Calculated properties

* BaAg4Al4 in I422: r2SCAN calculated density 5.76 g cm⁻³, E$_{compound}$ − E$_{competing}$ phases 13 meV/atom, cohesive energy 3.30 eV/atom, D(E$_F$) 0.13 per eV per atom
* Cu3 Mg2 Ni1 in R-3m: r2SCAN calculated density 6.04 g cm⁻³, E$_{compound}$ − E$_{competing}$ phases -1 meV/atom, cohesive energy 3.43 eV/atom, D(E$_F$) 0.32 per eV per atom
* Ag2 Sn2 Te3 in P2$_1$/c: r2SCAN+rVV10 calculated density 6.85 g cm⁻³, E$_{compound}$ − E$_{competing}$ phases 103 meV/atom, cohesive energy 3.07 eV/atom, D(E$_F$) 0.05 per eV per atom
* NiPdO2 in Pmmm: r2SCAN+U calculated density 7.36 g cm⁻³, D(E$_F$) 0.233 per eV per atom
* Co3 Ge1 in P6$_3$/mmc: r2SCAN calculated density 9.18 g cm⁻³, E$_{compound}$ − E$_{competing}$ phases 117 meV/atom, cohesive energy 4.45 eV/atom, D(E$_F$) 0.86 per eV per atom
* C54 TiSi$_2$ in Fddd: r2SCAN calculated density 4.12 g cm⁻³, E$_{compound}$ − E$_{competing}$ phases 24 meV/atom, cohesive energy 5.19 eV/atom, D(E$_F$) 0.35 per eV per atom; vs expt.: density 4.15 g/cm³ (orthorhombic, theoretical density)
* C6 Ca3 Ga4 in P6/mmm: r2SCAN calculated density 3.75 g cm⁻³, E$_{compound}$ − E$_{competing}$ phases -2 meV/atom, cohesive energy 5.23 eV/atom, D(E$_F$) 0.22 per eV per atom
* YThB5 in P21/c: r2SCAN calculated density 6.87 g cm⁻³, E$_{compound}$ − E$_{competing}$ phases 5 meV/atom, cohesive energy 6.48 eV/atom, D(E$_F$) 0.18 per eV per atom